DFT results

When the gas-phase ion-pair formation e⁻ + La(iPr-fmd) → La⁺ + iPr-fmd⁻ + e⁻ (iPr-fmd: N,N'-diisopropylformamidinato) is calculated with PBE0-D3(BJ)//ωB97X-D3(BJ) (remark: not checked against measurements; a ground state's spin is unsure; an atom's spin-orbit lowering may be too small), the 0 K thermochemical threshold energy is 7.89 eV.

When the gas-phase electron-impact dissociative ionization Mn(CO) + e⁻ → Mn⁺ + CO + 2e⁻ is calculated with r2SCAN-D4//ωB97X-D3(BJ) (remark: not checked against measurements), the 0 K thermochemical threshold energy is 6.96 eV.

We ran CCSD(T)//ωB97X-D3(BJ) on the gas-phase ion-pair formation e⁻ + AsHMe → AsMe⁺ + H⁻ + e⁻ (remark: not checked against measurements) and found that its 0 K thermochemical threshold energy is 10.76 eV.

When the gas-phase dissociative ionization e⁻ + AlEtCl2 → AlEtCl + Cl⁺ + 2 e⁻ is calculated with PBE0-D3(BJ)//ωB97X-D3(BJ) (remark: not checked against measurements), the 0 K thermochemical threshold energy is 17.94 eV.